Computed values

Fe$_{5}$Pt$_{2}$Ni$_{3}$ [#10], at 8 GPa | r2SCAN | near-Fermi-level density of states (DOS, window half-width ≈ 0.2 eV): 0.557 states/eV per atom | spin polarization near the Fermi level: -49.36 % | highest spin magnetic moment among all atomic sites: 2.946 μB